formula & system & functional & remark & result \\
\hline
hydroxylated monoclinic HfO2(-111) with terminal and bridging OH densities of 2.3 and 2.3 nm⁻² respectively & band of the skeletal bend at Hf bonded to five O (mixed with the Hf-O stretch of O bonded to two Hf; skeletal bend at Hf bonded to seven O; the higher in wavenumber of 2 such; one mode per cell) at the reacting site after the step O-H* + Hf(OMe)4 → O-Hf(OMe)3* + MeOH, 1.3 nm² cell & DFT-PBEsol & such values missed their lab check in r2SCAN+rVV10; the product may have lower forms & wave number (harmonic) 530 1/cm \\
α-cristobalite SiO2(101) slab bearing 4.9 single silanols (≡Si-OH) per square nanometer of surface & band of the O-H stretch of weakly hydrogen-bonded OH bonded to Si (3 modes per cell) at the reacting site before the step O-H* + Si(nPr)(OMe)3 → O-Si(nPr)(OMe)2* + MeOH, 1.6 nm² cell & DFT-PBEsol & such values missed their lab check in r2SCAN+rVV10 & intensity-weighted average harmonic wavenumber 3491 1/cm \\